First-principles data

## AlGa3B4N4P4 (#187), +1% biaxial strain in the (0001) plane
PBE+D3(BJ) results
lattice strain perpendicular to the (0001) planes: -0.026 %

## HgZnSSe (#160), +1.5% biaxial strain in the (0001) plane
GGA-PBEsol results
lattice strain perpendicular to the (0001) planes: -1.184 %

## LaYAl2O6 (R32), -1.5% biaxial strain in the (0001) plane
GGA-PBE results
lattice strain perpendicular to the (0001) planes: 0.740 %

## ScBi2FeO6 (#146), +0.5% biaxial strain in the (0001) plane
GGA-PBE results
lattice strain perpendicular to the (0001) planes: -0.310 %

## Sr2TlAsI2 (P-6m2), +1.5% biaxial strain in the (0001) plane
GGA-PBE results
lattice strain perpendicular to the (0001) planes: -0.837 %

## HfZrCN (P-6m2), -1% biaxial strain in the (0001) plane
GGA-PBE results
lattice strain perpendicular to the (0001) planes: 0.388 %

## Pb4S3Se (#166), -4.5% biaxial strain in the (0001) plane
GGA-PBEsol results
lattice strain perpendicular to the (0001) planes: 4.914 %

## InGa2N3 (P3m1), +3% biaxial strain in the (0001) plane
GGA-PBEsol results
lattice strain perpendicular to the (0001) planes: -1.673 %

## NaLi5P2 (#156), +1% biaxial strain in the (0001) plane
GGA-PBEsol results
lattice strain perpendicular to the (0001) planes: -0.457 %

## Si3C (#156), +0.8% biaxial strain in the (0001) plane
r²SCAN results
lattice strain perpendicular to the (0001) planes: -0.236 %

## hcp Re, -0.75% biaxial strain in the (0001) plane
GGA-PBEsol results
lattice strain perpendicular to the (0001) planes: 0.484 %

## Zr4CdAlC2 (#187), -0.75% biaxial strain in the (0001) plane
GGA-PBE results
lattice strain perpendicular to the (0001) planes: 0.408 %

## Co3NiGe4 (#146), -1.6% biaxial strain in the (0001) plane
GGA-PBEsol results
lattice strain perpendicular to the (0001) planes: 1.369 %

## InGa2AlSb4 (#160), +3% biaxial strain in the (0001) plane
r²SCAN results
lattice strain perpendicular to the (0001) planes: -1.410 %

## Hf2MoCN2 (#156), -1% biaxial strain in the (0001) plane
GGA-PBEsol results
lattice strain perpendicular to the (0001) planes: 0.912 %

## In3GaS6 (R3), +1.5% biaxial strain in the (0001) plane
r²SCAN results
lattice strain perpendicular to the (0001) planes: -1.267 %